First-principles data

- baddeleyite (ZrO2), magnesium substituting for zirconium complexed with yttrium substituting for zirconium (Mg_Zr–Y_Zr), charge -1, atom: Mg with 7 O at 2.04 to 2.30 Å, part of the defect: PBEsol ΔSCF on r2SCAN geometries (remark: such values missed their lab check, which had only other elements; the frozen core may make Mg's shifts 10 to 20% too large) Mg 2p core-level shift with respect to Mg_Zr in the -2 charge state 0.34 eV
- BN (F-43m), carbon substituting for boron complexed with magnesium substituting for boron (C_B–Mg_B), charge 0, atom: Mg with 4 N at 1.81 to 1.84 Å, part of the defect: PBEsol ΔSCF on r2SCAN geometries (remark: such values missed their lab check, which had only other elements; the frozen core may make Mg's shifts 10 to 20% too large) Mg 2p core-level shift with respect to Mg_B in the -1 charge state 0.77 eV